(101) surface of α-cristobalite SiO2 with 4.9 Q³ silanols/nm², band of the torsion of OH bonded to Hf (one mode per cell) at the reacting site before the step Hf-O-H* + GaMe3 → Hf-O-GaMe2* + CH4 (earlier: HfCl4 binds at O-H and loses Cl as HCl, then H2O replaces the grafted group's Cl with OH, releasing HCl (three times)), lateral cell size 1.6 nm² by PBEsol (remark: not checked against measurements; less sure, as it couples to atoms that were held; rough, from few k-points) -> absolute IR intensity A per cell (E ∥ surface, both directions summed) 9.2 km/mol